{"formula": "rhombohedral CdSe₃TeZn₃", "sg": "R3m", "xc": "r2SCAN meta-GGA", "softest optical mode frequency at q = 0 (negative if unstable) [cm-1]": 31.23}
{"formula": "cubic BIn₃N₄", "sg": "P-43m", "xc": "SOGGA", "mean atomic volume [A^3/atom]": 12.3}
{"formula": "ZnO", "sg": "P3m1", "case": "+2.4% biaxial strain in the (0001) plane, other dimensions held", "xc": "Tersoff (force field)", "strain energy per atom [meV/atom]": 13.26, "mean in-plane stress σ∥ (positive = tensile) [GPa]": 7.157}
{"formula": "tetragonal In₃Sn", "sg": "I4/mmm", "xc": "optB88-vdW", "mean carrier speed at the Fermi energy [10⁵ m/s]": 10.85}
{"formula": "rhombohedral CaF₆Pd", "sg": "R-3", "xc": "GW (G0W0@r2SCAN)", "calculated minimum direct band gap [eV]": 6.124}
{"formula": "trigonal GaO₆ScW", "sg": "P-31c", "case": "lattice parameters set to ScInWO₆ values", "xc": "r2SCAN meta-GGA", "softest optical mode frequency at q = 0 (negative if unstable) [cm-1]": -99.75}
{"formula": "tetragonal Ag₂I₄Zn", "sg": "P-42m", "xc": "DFT (PBEsol)", "calculated minimum direct band gap [eV]": 1.832}
{"formula": "cubic Cu₇Ti", "sg": "Fm-3m", "xc": "MS-B86bl", "density of states within about 0.2 eV of the Fermi energy [states/eV per atom]": 0.674, "spin polarization P close to the Fermi level [%]": 56.75, "highest spin magnetic moment among all atomic sites [Bohr magnetons]": 0.665}
{"formula": "AlB2-type YB2", "sg": "P6/mmm", "xc": "DFT-LDA", "density of states within about 0.4 eV of the Fermi energy [states/eV per atom]": 0.367, "intraband plasma frequency ωp (isotropic average) [eV]": 5.304, "free-carrier plasma energy in the ab plane [eV]": 5.535, "ħω_p,c [eV]": 4.809, "ρ0λ averaged over transport directions [10⁻¹⁶ Ω m²]": 11.03, "basal-plane resistivity scaling figure of merit (ρ0λ) [10⁻¹⁶ Ω m²]": 9.943}
{"formula": "rhombohedral Al₂O₆ScY", "sg": "R-3", "xc": "DFT (PBEsol)", "electron band mass [m_e]": 1.79}
{"formula": "orthorhombic Mo₃Nb₄Pt", "sg": "Pmmm", "case": "under biaxial strain of +4.5% in the (001) plane", "xc": "DFT-LDA", "density of states within about 0.2 eV of the Fermi energy [states/eV per atom]": 0.716, "strain energy per atom [meV/atom]": 64.01, "mean in-plane stress σ∥ (positive = tensile) [GPa]": 13.11}
{"formula": "trigonal BiCl₆MgTl", "sg": "P312", "xc": "DFT (PBEsol)", "elastic Debye temperature θD [K]": 138.7}
{"formula": "trigonal ordered ZnS₀.₅Te₀.₅", "sg": "P3m1", "xc": "HSE06 hybrid DFT", "calculated VBM–CBM gap [eV]": 1.23, "lab value": "ZnS0.5Te0.5 (alloy): band gap 2.36 eV"}
{"formula": "hexagonal Ag₅Sr", "sg": "P6/mmm", "case": "under biaxial strain of -3% in the (11-20) plane", "xc": "DFT (PBEsol)", "remark": "without LO-TO splitting", "ω_max(Γ) [cm-1]": 212}
{"formula": "monoclinic Al₂As₃Ga₂P", "sg": "Cm", "xc": "r2SCAN+D3(BJ)", "mean atomic volume [A^3/atom]": 21.9}
{"formula": "rhombohedral LiRhSe₂", "sg": "R-3m", "xc": "HSE06 hybrid DFT", "mean atomic volume [A^3/atom]": 18.2}